Within PBEsol, a (10-11)-oriented surface of AlB2-type MgB2 (10.6 Å thick) is found to have a D(E) averaged from about 0.2 eV below to about 0.2 eV above EF of 0.268 states/eV per atom.
A (001)-oriented surface of niobium germanide (NbGe) (space group P213) (15.3 Å thick) was studied in HISS, where its D(E) averaged from about 0.2 eV below to about 0.2 eV above EF equals 0.313 states/eV per atom.
A (110)-oriented surface of intermetallic Ti3MoRh2 (space group P4/mmm) (6.6 Å thick) was studied in PBEsol, where its D(E) averaged from about 0.2 eV below to about 0.2 eV above EF equals 1.022 states/eV per atom.
intermetallic Hf8Sn (space group I4/mmm) was studied in OFR2, where its D(E) averaged from about 0.2 eV below to about 0.2 eV above EF equals 0.989 states/eV per atom.